## HCN* dissociation to CH* + N* at the (111) surface of iridium
RPBE//rev-vdW-DF2 results
activation energy from the adsorbed reactant: 0.91 eV
transition-state energy relative to the gas-phase reactant: 0.23 eV